Computed values

Q: What does r2SCAN give for Ca2H8Hf (No. 44)?
A: The mh* (∥ c) is 0.56 m₀, the a-axis hole mass mh,a is 0.90 m₀ and the b-axis hole effective mass is 7.7 m₀.

Q: What does r2SCAN give for AlFe2Mn (No. 123)?
A: The cell volume per atom is 12.6 Å3/atom.

Q: What does r2SCAN give for Ba2H4Ni (No. 15)?
A: The electron mass 22° off the c-axis is 0.83 m₀, the conduction-band effective mass at 13° from [101] is 1.6 m₀ and the conduction-band effective mass along b is 1.7 m₀.

Task: estimate the r2SCAN+rVV10 result for GdRbSe4Si (No. 4).
Answer: average Bader volume of Rb 28.8 Å3, average Bader volume of Gd 17.7 Å3, average Bader volume of Si 7.7 Å3 and average Bader volume of Se 36.6 Å3

Q: What does r2SCAN give for La3Pt8Y (No. 160)?
A: The DOS at EF is 0.28 per eV per atom.

Task: estimate the r2SCAN result for HgIn (No. 166).
Answer: indium electric field gradient (Vzz) -6.28 ×10²¹ V/m², η of the EFG at In 0.00, magnitude of the In quadrupole coupling constant 117 MHz and highest ν_NQR(In) 19.5 MHz

Q: What does r2SCAN+U give for Sr2Fe(BO3)2 (C2/m)?
A: The electron effective mass at 7° from c* is 1.9 m₀, the me* at 7° from a is 2.3 m₀ and the conduction-band effective mass along b is 4.2 m₀.

Task: estimate the r2SCAN result for RuBiAsO (P4/nmm).
Answer: interband part of Im ε(ω) at a photon energy of 3 eV 9.4 and interband part of Im ε(ω) at a photon energy of 5 eV 14

Q: What does r2SCAN give for W4Cr9 (R-3m)?
A: The formation energy per atom is 0.26 eV per atom.

Q: What does r2SCAN give for Cu3GaSc2 (No. 166)?
A: The dNN(Cu–Ga) is 2.52 Å and the dNN(Sc–Cu) is 2.94 Å.

Task: estimate the r2SCAN result for scheelite-type sodium technetate(VII).
Answer: in-plane (ab) hole effective mass 3.8 m₀ and mh* (∥ c) 6.2 m₀

Q: What does r2SCAN+rVV10 give for FrLiTe (No. 129)?
A: The VB1–VB2 splitting is 0.00 eV.

Task: estimate the r2SCAN result for Zr3Nb (Cmcm).
Answer: reflectance (λ = 450 nm) 56 %, reflectance (λ = 550 nm) 60 %, reflectance (λ = 633 nm) 63 % and reflectance (λ = 650 nm) 63 %

Q: What does r2SCAN+rVV10 give for MgSb2Se4 (No. 36)?
A: The me* along a is 0.18 m₀, the conduction-band effective mass along b is 0.65 m₀ and the effective electron mass in the c direction is 0.68 m₀.

Q: What does r2SCAN give for BiGa2Pt3 (No. 63)?
A: The DOS at EF with SOC is 0.39 per eV per atom.

Q: What does r2SCAN give for Ni3RhSe4 (P-43m)?
A: The reflectance (λ = 450 nm) is 49 %, the reflectance (λ = 550 nm) is 52 %, the reflectance (λ = 633 nm) is 59 % and the reflectance (λ = 650 nm) is 59 %.

Task: estimate the r2SCAN result for Sr3Cu2Si4 (C2/m).
Answer: ⟨ε2^inter⟩ (800–2500 nm) 14

Task: estimate the r2SCAN result for AlMo2V3 (No. 123).
Answer: width of the hyperbolic frequency range 0.00 eV and ⟨ε2^inter⟩ (800–2500 nm) 55

Q: What does r2SCAN give for NiPd3Sb2 (No. 36)?
A: The ε′(633 nm) is -5.6 and the dielectric loss factor ε″ at 633 nm wavelength is 21.

Q: What does HSE06 give for Ba5Nb5O14 (No. 10)?
A: The maximum absolute local magnetic moment on Nb (atomic-sphere integration) is 0.15 Bohr magnetons.

Q: What does r2SCAN give for Ni2TaZr3 (No. 42)?
A: The bulk modulus B0 is 146 GPa.

Q: What does r2SCAN give for Ni2IrZn3 (P-3m1)?
A: The ratio of absorption cross-section to particle volume for a small sphere suspended in water at wavelengths of 400 to 700 nm is 20 μm²/μm³ and the ratio of absorption cross-section to particle volume for a small sphere suspended in water at wavelengths of 700 to 1350 nm is 4.8 μm²/μm³.

Q: What does r2SCAN give for Nb2Be17 (R-3m)?
A: The cell volume per atom is 8.8 Å3/atom.

Q: What does r2SCAN+U+rVV10 give for CH2CoO3 (No. 148)?
A: The average spin moment per Co atom including induced moments is 3 Bohr magnetons.

Q: What does HSE06 give for F8PuSn2 (No. 12)?
A: The calculated band gap Eg is 2.00 eV.

Q: What does r2SCAN give for Al3Ge3Mg (No. 148)?
A: The interband part of Im ε(ω) at a photon energy of 0.5 eV is 11, the interband part of Im ε(ω) at a photon energy of 0.75 eV is 16, the interband part of Im ε(ω) at a photon energy of 1 eV is 14, the interband part of Im ε(ω) at a photon energy of 1.25 eV is 10, the interband part of Im ε(ω) at a photon energy of 1.5 eV is 7.4 and the interband part of Im ε(ω) at a photon energy of 2 eV is 6.6.

Q: What does r2SCAN+U+rVV10 give for cesium trichlorocuprate(II) (CsCuCl3) (No. 178)?
A: The cesium electric field gradient (Vzz) is 3.38 ×10²¹ V/m², the η of the EFG at Cs is 0.76, the magnitude of the Cs quadrupole coupling constant is 0.280 MHz, the highest ν_NQR(Cs) is 0.056 MHz, the copper electric field gradient (Vzz) is -16.1 ×10²¹ V/m² and the η of the EFG at Cu is 0.02.

Task: estimate the r2SCAN result for B2 InY (No. 221).
Answer: colour parameter L* 82, colour parameter a* 0.00, CIELAB b* -2 and chroma in the CIE L*a*b* colour space 2

Q: What does r2SCAN give for CoIr2MnTa2Zn2 (No. 115)?
A: The average Bader volume of Ta is 13.3 Å3, the average Bader volume of Mn is 11.9 Å3, the average Bader volume of Co is 12.3 Å3, the average Bader volume of Ir is 20.9 Å3 and the average Bader volume of Zn is 11.4 Å3.

Q: What does r2SCAN give for YPt4Zn (F-43m)?
A: The reflectance (λ = 450 nm) is 59 %, the reflectance (λ = 550 nm) is 56 %, the reflectance (λ = 633 nm) is 55 % and the reflectance (λ = 650 nm) is 55 %.

Q: What does r2SCAN give for LaCuGe (P-6m2)?
A: The shear modulus is 45.1 GPa, the Young modulus is 114 GPa, the negative ratio of transverse to axial strain is 0.27, the calculated density is 6.91 g/cm³, the bulk modulus of elasticity is 82.2 GPa and the universal anisotropy index A^U is 0.19.

Task: estimate the r2SCAN result for Ir8Sr3Y (No. 160).
Answer: volume scaling exponent of the magnetic moment 2.04 and bulk modulus of elasticity 171 GPa